According to PBEsol, randomly placed Al atoms on Ni sites in NiAl in Pm-3m (6.1 per 100 lattice sites, or 12% of the Ni sites) has a typical Ni–Ni nearest-neighbor distance of 2.84 Å, a typical distance d(Ni–Al) to the closest Al atom of 2.43 Å and a typical Al–Al nearest-neighbor distance of 2.64 Å.